DFT results

| Formula | Case | Theory | Remark | Result |
|---|---|---|---|---|
| Al(CH3CH(CH2)CH3)2Cl adsorbed on Al-terminated Al3Ta(110) | - | detailed balance with unit sticking on rev-vdW-DF2 | this method missed its lab check on binding energies; a pose with a barely broken bond is lower; some starts fell apart, so it may be short-lived | log10(k_des/s⁻¹) at 200 °C 0.5; log10(k_des/s⁻¹) at 300 °C 3.7; log10(k_des/s⁻¹) at 400 °C 5.8 |
| amorphous SiO₂ with 4.1 OH sites per square nanometer on which Ru(PhEt)(Et-chd) has chemisorbed by Ru-O bond formation and H transfer from surface O-H to the Et-chd ligand | reaction Ru(PhEt)(Et-chd·H)* + H2 → Ru(Et-chd·H)(H2)* + PhEt, in-plane cell area 1.45 nm², pressure of the gas 10 Pa | transition-state theory on r2SCAN+rVV10 | not checked against measurements; a lower path may exist; from a constrained structure, not a true saddle; one patch of a glass that a learned potential made; the precursor's own reaction is doubtful; the slab has a lower form; with estimated vibrations | log10 of the attempt frequency for reaction from the adsorbed state in s⁻¹ at 250 °C 11.6; log k (base 10, k in s⁻¹) for the surface reaction from the adsorbed state at 250 °C -7.8 |